Simulation summary

- a-InGaZnO$_{4}$ (cooling rate 3 K/ps), O atom (neighbours Ga at 1.85 Å (which has 5 O), Zn at 2.15 Å (4 O), In at 2.23 Å (6 O), In at 2.25 Å (5 O); 2.44 Å from the defect) at an O vacancy (charge +2; the missing O was bonded to 2 In and 1 Ga; nearest metals Ga at 2.3 Å, In at 2.5 Å, Zn at 2.6 Å, In at 2.9 Å and Zn at 3.2 Å), spectral broadening 1 eV, measured ZnO peak used as the energy calibration standard: r²SCAN with half a core hole (remark: not checked against measurements; a learned potential made the glass; includes a lasting rearrangement of the glass) peak cross-section of the O K-edge absorption (1st of 4 peaks) 1.35 Mb, peak cross-section of the O K-edge absorption (2nd of 4 peaks) 0.73 Mb, peak cross-section of the O K-edge absorption (3rd of 4 peaks) 0.62 Mb, peak cross-section of the O K-edge absorption (4th of 4 peaks) 0.54 Mb
- amorphous Ga-Zn oxide (Ga:Zn = 1:1), O atom (neighbours Zn at 1.98 Å (which has 4 O), Zn at 1.98 Å (4 O), Zn at 2.01 Å (4 O), Zn at 2.03 Å (4 O); 2.69 Å from the defect) at an O vacancy (charge +2; the missing O was bonded to 1 Ga and 2 Zn; nearest metals Zn at 1.9 Å, Ga at 2.4 Å, Zn at 2.4 Å, Ga at 2.7 Å and Zn at 2.8 Å), 1 eV broadening, energy scale calibrated to ZnO's measured peak: r²SCAN with a full core hole (remark: not checked against measurements; a learned potential made the glass) peak cross-section of the O K-edge absorption (1st of 3 peaks) 1.23 Mb, peak cross-section of the O K-edge absorption (2nd of 3 peaks) 0.64 Mb, peak cross-section of the O K-edge absorption (3rd of 3 peaks) 0.49 Mb
- Ga-Zn-O in the amorphous phase (Ga:Zn at. ratio 2:1), O atom (of a hydroxyl; neighbours Ga at 1.84 Å (which has 4 O), Ga at 1.92 Å (5 O); H at 0.993 Å; 0.99 Å from the defect) at interstitial H (charge +1; as a hydroxyl; nearest metals Ga at 2.3 Å, Ga at 2.4 Å, Ga at 2.6 Å, Ga at 3.3 Å and Ga at 3.3 Å), spectral broadening 1 eV, measured ZnO peak used as the energy calibration standard: r²SCAN with a full core hole (remark: not checked against measurements; a learned potential made the glass) peak cross-section of the O K-edge absorption (1st of 2 peaks) 0.94 Mb, peak cross-section of the O K-edge absorption (2nd of 2 peaks) 1.47 Mb